DFT results

1. 4H-silicon carbide, vacancy on the C sublattice (V_C), 4H polytype, charge -1, spin 1/2, on the quasi-cubic site of C, about Cs symmetry, nucleus: C with 4 Si at 1.87 to 1.95 Å, 3.54 Å from the atom with the most spin, mean of 2 alike: PBEsol on HSE06 geometries ¹³C Fermi contact term a 18.9 MHz, b(¹³C) (where A∥ = a + 2b) 3.25 MHz, net spin within the atom's Voronoi cell 0.032 electrons